gaseous Ge(iPr)Cl3 by PBE0-D3(BJ) → d_Ge-C (central atom-ligand bond) 1.946 angstrom, d_Ge-Cl (central atom-ligand bond) 2.141 angstrom, IAO atomic charge at the Ge centre 1.01 e, Bader charge of the central Ge atom 1.82 e